Computed values

Task: estimate the PBE result for tetragonal cerium(III) oxychloride (P4/nmm).
Answer: largest local spin magnetic moment μ$_{spin}$ 0.977 Bohr magnetons

Task: estimate the LDA result for a two-dimensional (2D) nanosheet of BiSbSe$_2$Te.
Answer: enthalpy of formation -0.18 eV atom⁻¹